* Mn3Sb4N4H10O2S8 (space group P-1): r2SCAN+rVV10 max. phonon frequency 3519 cm^-1, maximum longitudinal phonon frequency at the Gamma point 3519 cm^-1, mean phonon frequency 752 cm^-1, Debye temperature from the mean phonon frequency 1443 K, largest gap in the vibrational density of states (VDOS) 1723 cm^-1, zero-point energy 139.9 meV atom⁻¹
* IrRu3O8 (space group Immm): r²SCAN (remark: may be too low, without LO-TO splitting) max. phonon frequency 725 cm^-1
* C6H6AgClO4 (space group Cmcm): r2SCAN+rVV10 max. phonon frequency 3201 cm^-1, mean phonon frequency 974 cm^-1, Debye temperature from the mean phonon frequency 1869 K, largest gap in the vibrational density of states (VDOS) 1559 cm^-1, zero-point energy 181.2 meV atom⁻¹, isochoric specific heat capacity (298 K) 0.689 J/(g K)
* AuLa2O4 (space group I4/mmm): r²SCAN (remark: has imaginary modes; may be too low, without LO-TO splitting) max. phonon frequency 585 cm^-1
* CuAsTeO6 (space group P-31c): r²SCAN (remark: may be too low, without LO-TO splitting) max. phonon frequency 675 cm^-1
* CuBiP2Se6 (space group R-3): r2SCAN+rVV10 max. phonon frequency 465 cm^-1, maximum longitudinal phonon frequency at the Gamma point 455 cm^-1, mean phonon frequency 173 cm^-1, Debye temperature from the mean phonon frequency 332 K, largest gap in the vibrational density of states (VDOS) 111 cm^-1, zero-point energy 32.2 meV atom⁻¹
* weinschenkite (YPO4·2H2O): r2SCAN+rVV10 max. phonon frequency 3501 cm^-1, maximum longitudinal phonon frequency at the Gamma point 3501 cm^-1, mean phonon frequency 861 cm^-1, Debye temperature from the mean phonon frequency 1651 K, largest gap in the vibrational density of states (VDOS) 1539 cm^-1, zero-point energy 160.1 meV atom⁻¹
* Bi2TbO4I (space group P4/mmm): r²SCAN max. phonon frequency 562 cm^-1, mean phonon frequency 244 cm^-1, Debye temperature from the mean phonon frequency 468 K, largest gap in the vibrational density of states (VDOS) 0 cm^-1, zero-point energy 45.3 meV atom⁻¹, isochoric specific heat capacity (298 K) 0.224 J/(g K)
* Ba2AuN (space group R-3m): r2SCAN+rVV10 max. phonon frequency 395 cm^-1, maximum longitudinal phonon frequency at the Gamma point 395 cm^-1, mean phonon frequency 117 cm^-1, Debye temperature from the mean phonon frequency 224 K, largest gap in the vibrational density of states (VDOS) 19 cm^-1, zero-point energy 21.8 meV atom⁻¹
* CdSiAsP (space group Cc): r²SCAN max. phonon frequency 490 cm^-1, maximum longitudinal phonon frequency at the Gamma point 490 cm^-1, mean phonon frequency 229 cm^-1, Debye temperature from the mean phonon frequency 440 K, largest gap in the vibrational density of states (VDOS) 70 cm^-1, zero-point energy 42.7 meV atom⁻¹
* GaInZnO4 (space group R3m): r²SCAN max. phonon frequency 672 cm^-1, maximum longitudinal phonon frequency at the Gamma point 664 cm^-1, mean phonon frequency 345 cm^-1, Debye temperature from the mean phonon frequency 662 K, largest gap in the vibrational density of states (VDOS) 0 cm^-1, zero-point energy 64.2 meV atom⁻¹
* Ag3SeO3F3 (space group R3): r²SCAN (remark: may be too low, without LO-TO splitting) max. phonon frequency 722 cm^-1
* Zr3Cu4Si2 (space group P-62m): r²SCAN max. phonon frequency 383 cm^-1, mean phonon frequency 201 cm^-1, Debye temperature from the mean phonon frequency 386 K, largest gap in the vibrational density of states (VDOS) 79 cm^-1, zero-point energy 37.4 meV atom⁻¹, isochoric specific heat capacity (298 K) 0.352 J/(g K)
* La4Si2O7S3 (space group I41/amd): r²SCAN max. phonon frequency 1020 cm^-1, maximum longitudinal phonon frequency at the Gamma point 1020 cm^-1, mean phonon frequency 348 cm^-1, Debye temperature from the mean phonon frequency 667 K, largest gap in the vibrational density of states (VDOS) 153 cm^-1, zero-point energy 64.7 meV atom⁻¹
* CaMgNiH4 (space group P213): r²SCAN max. phonon frequency 1670 cm^-1, mean phonon frequency 650 cm^-1, Debye temperature from the mean phonon frequency 1247 K, largest gap in the vibrational density of states (VDOS) 672 cm^-1, zero-point energy 120.9 meV atom⁻¹, isochoric specific heat capacity (298 K) 0.782 J/(g K)
* AlIrMnTa (space group F-43m): r²SCAN max. phonon frequency 369 cm^-1, maximum longitudinal phonon frequency at the Gamma point 362 cm^-1, mean phonon frequency 219 cm^-1, Debye temperature from the mean phonon frequency 419 K, largest gap in the vibrational density of states (VDOS) 38 cm^-1, zero-point energy 40.6 meV atom⁻¹
* Ag2HgSiTeS3 (space group Cm): r2SCAN+rVV10 max. phonon frequency 532 cm^-1, maximum longitudinal phonon frequency at the Gamma point 532 cm^-1, mean phonon frequency 178 cm^-1, Debye temperature from the mean phonon frequency 342 K, largest gap in the vibrational density of states (VDOS) 93 cm^-1, zero-point energy 33.1 meV atom⁻¹
* HfCu2Sr2S5 (space group C2/m): r²SCAN max. phonon frequency 343 cm^-1, maximum longitudinal phonon frequency at the Gamma point 341 cm^-1, mean phonon frequency 177 cm^-1, Debye temperature from the mean phonon frequency 340 K, largest gap in the vibrational density of states (VDOS) 0 cm^-1, zero-point energy 33.0 meV atom⁻¹
* AgZn2InTe4 (space group I-42m): r2SCAN+rVV10 max. phonon frequency 193 cm^-1, maximum longitudinal phonon frequency at the Gamma point 193 cm^-1, mean phonon frequency 115 cm^-1, Debye temperature from the mean phonon frequency 221 K, largest gap in the vibrational density of states (VDOS) 10 cm^-1, zero-point energy 21.4 meV atom⁻¹
* Ga2Co3Ge (space group Cmmm): r²SCAN max. phonon frequency 279 cm^-1, mean phonon frequency 181 cm^-1, Debye temperature from the mean phonon frequency 347 K, largest gap in the vibrational density of states (VDOS) 0 cm^-1, zero-point energy 33.6 meV atom⁻¹, isochoric specific heat capacity (298 K) 0.360 J/(g K)
* ZnInRhO4 (space group Imma): r²SCAN max. phonon frequency 640 cm^-1, maximum longitudinal phonon frequency at the Gamma point 640 cm^-1, mean phonon frequency 352 cm^-1, Debye temperature from the mean phonon frequency 675 K, largest gap in the vibrational density of states (VDOS) 22 cm^-1, zero-point energy 65.4 meV atom⁻¹
* inverse spinel Ga2CuO4 (space group Imma): r²SCAN max. phonon frequency 726 cm^-1, mean phonon frequency 368 cm^-1, Debye temperature from the mean phonon frequency 706 K, largest gap in the vibrational density of states (VDOS) 0 cm^-1, zero-point energy 68.5 meV atom⁻¹, isochoric specific heat capacity (298 K) 0.495 J/(g K)
* wurtzite GaSb (space group P63mc): r2SCAN+rVV10 max. phonon frequency 235 cm^-1, maximum longitudinal phonon frequency at the Gamma point 235 cm^-1, mean phonon frequency 148 cm^-1, Debye temperature from the mean phonon frequency 283 K, largest gap in the vibrational density of states (VDOS) 27 cm^-1, zero-point energy 27.5 meV atom⁻¹ [experimental value: GaSb (F-43m): zone-centre LO phonon 240 cm⁻¹ (300 K); GaSb (zincblende, F-43m): Debye temperature 266 K (300 K)]
* HfMnSr2S5 (space group Cmc21): r²SCAN max. phonon frequency 361 cm^-1, maximum longitudinal phonon frequency at the Gamma point 360 cm^-1, mean phonon frequency 183 cm^-1, Debye temperature from the mean phonon frequency 351 K, largest gap in the vibrational density of states (VDOS) 0 cm^-1, zero-point energy 34.0 meV atom⁻¹